Simulation summary

[GGA-PBEsol] La3FeSb (P4mm, #99) (remark: without LO-TO splitting): highest zone-center phonon = 133 cm⁻¹
[GGA-PBEsol] Y2VAsO8 (I-4m2, #119) (remark: without LO-TO splitting): highest zone-center phonon = 897 cm⁻¹
[PET-OMAD-S (machine-learned potential)] Ta2NbV2N5 (P3m1, #156) (remark: without LO-TO splitting): highest zone-center phonon = 635 cm⁻¹
[r2SCAN+D3(BJ)] Rb2TeO2F4 (I4/m, #87) (remark: without LO-TO splitting): highest zone-center phonon = 837 cm⁻¹
[r²SCAN] YCd2SbO6 (R3, #146) (remark: without LO-TO splitting): highest zone-center phonon = 711 cm⁻¹
[HISS] Ni2B (I4/mcm, #140), +1.2% uniaxial strain along [001] (remark: without LO-TO splitting): highest zone-center phonon = 462 cm⁻¹
[GFN1-xTB (tight binding)] ordered GaAs0.75Sb0.25 (P3m1, #156) (remark: without LO-TO splitting): highest zone-center phonon = 239 cm⁻¹
[HSE] Li5AuCu4 (Cmmm, #65) (remark: without LO-TO splitting): highest zone-center phonon = 435 cm⁻¹